First-principles data

We ran HSE06 with spin-orbit coupling on delta-Y2S3 in P21/m (on the r2SCAN structure) and found that its theoretical electronic band gap is 2.4 eV. Measurements on Y2S3 (P21/m) find a band gap of 2.58 eV (monoclinic).